HSE06 gives osmium on the silicon site in alpha-quartz SiO$_2$ (charge +2, spin 1, about C2 symmetry, nucleus: Os with 4 O at 1.77 to 1.78 Å, part of the defect and with the most spin) (remark: transition-metal guests' couplings missed their lab check; the ground state is unsure; the orbital term is left out, and may be large; the isotropic part lacks core polarization; in a test radical the isotropic part was over 25% off the all-electron value) an axial ¹⁸⁹Os hyperfine coupling b (A∥ = a + 2b) of -10.7 MHz.
TASK predicts that Ge on Si's site near the interface of pseudomorphic Si0.75Ge0.25 on Si(001) (2.0 Å into the Si from interface 1, at a site bonded to 4 Si) (remark: one site in one model; shallow levels aren't counted) has a stable charge across the gap of Si0.75Ge0.25 of 0.00 e.
TASK on r²SCAN geometries predicts that BAs (F-43m) with O on 3.12% of the As sites (1.1×10²¹ cm⁻³) (periodic array of neutral dopants, at the undoped r2SCAN lattice, site symmetry mm2, no spin-orbit coupling) (remark: not checked against measurements; another form is close in energy, and other methods may prefer it; other states lie between the host-like edges) has a calculated change in the band gap on doping (between the host-like band edges) of 0.176 eV.
r²SCAN+rVV10 gives one Au atom on a perfect, vacancy-free 1T-HfSe$_2$ ML sheet (freestanding) (at the site with the largest binding energy) a Bader charge of Au of -0.23 e.
rev-vdW-DF2//r²SCAN+rVV10 predicts that the reaction Mg* + Cl* + CH3SH(g) → Mg(SCH3)* + HCl(g) at a top Mg atom (originally bonded to 5 Cl) on MgCl2(10-14) (1.56 nm² cell) (remark: not checked against measurements) has a reaction energy of the ligand's uptake of 0.60 eV.
HSE06 + one-dimensional multiphonon theory gives chlorine on the nitrogen site in w-AlN (spin magnetic moments of 0 and 1 μB in charge states 0 and -1, respectively) (remark: such values missed their lab check badly, and real capture can be far faster) a direct multiphonon capture cross-section at 300 K (electron capture at charge 0) of 1.3e-19 cm², a direct multiphonon capture cross-section at 150 K (electron capture at charge 0) of 1.1e-19 cm², a direct multiphonon capture cross-section at 450 K (electron capture at charge 0) of 1.6e-19 cm², a direct multiphonon capture coefficient at 300 K (electron capture at charge 0) of 2.8e-12 cm³/s and an activation energy of the capture cross-section near 300 K (electron capture at charge 0) of 0.01 eV.
harmonic transition-state theory on optB88-vdW//rev-vdW-DF2 predicts that the fragmentation of adsorbed SiI$_2$CH$_3$ into CH$_3$ and SiI$_2$ adspecies on Si-terminated Mo$_5$Si$_3$(110) (remark: the same calculation in rev-vdW-DF2 missed its lab check on barriers) has a log10 of the forward rate constant in s⁻¹ (200 °C) of -0.3, a log10 of the forward rate constant in s⁻¹ (300 °C) of 2.0, a log10 of the forward rate constant in s⁻¹ (400 °C) of 3.6 and a log10 of the backward rate constant in s⁻¹ (300 °C, per site at unit coverages) of 0.1.
harmonic transition-state theory on rev-vdW-DF2 predicts that the reaction Ru(hfac)2(CO)2* → Ru(hfac)(CO)2* + hfac* on Ru(0001) precovered with 0.6 hfac per nm² (1.59 nm² cell, hfac: hexafluoroacetylacetonate) (remark: this method missed its lab check on clean surfaces' barriers; an adsorbed state may be short-lived; DFT didn't follow the whole path; may be too fast, as any rise to the separated fragments isn't counted) has a log10 of the forward rate constant in s⁻¹ (200 °C) of 3.4, a log10 of the forward rate constant in s⁻¹ (300 °C) of 5.3 and a log10 of the forward rate constant in s⁻¹ (400 °C) of 6.6.